DFT results

PdAuNiSn [P3m1, no. 156]
functional: WC
formation energy: 0.04 eV/atom

ScGaSe2O6F2 [Pm, no. 6], in the LuScSe2O6F2 lattice
functional: r2SCAN+D3(BJ)-ATM
mean electronic relative permittivity: 3.290
long-wavelength refractive index (mean over directions): 1.814